Computed values

formula & symmetry & theory & electron density of states mass [m_e] & effective density of conduction states at 300 K [per cm³] & distance to the next conduction band [eV] & hole mass [m_e] & hole density of states mass [m_e] & effective density of valence states at 300 K [per cm³] \\
\hline
Al1 Br3 Cu1 I1 & P1, no. 1 & r2SCAN+rVV10 & 0.35 & 5.2e+18 & 0.93 & 5.7 & 10 & 8.4e+20 \\